First-principles data

Within r²SCAN+U, F6K2W in C2/m, no. 12 is found to have a net magnetization of 0.00 Bohr magnetons per atom. I6TiZr in C2/m, no. 12 was studied in DFT-HSE06, where its largest sphere-integrated Ti moment magnitude equals 1.44 Bohr magnetons. Ir3RuZr4 in I4/mmm, no. 139 was studied in DFT-r2SCAN, where its maximum ρλ over the transport axes equals 14.1 ×10⁻¹⁶ Ω m². Within DFT-r2SCAN, Sc4Mg in I4/mmm is found to have a g(EF) of 0.64 per eV per atom.